Simulation summary

According to PBE+D3(BJ), AsTaF8 (Cmmm) (pressure: 1.5 GPa) (remark: doubtful) has a b lattice parameter of 7.165 angstrom.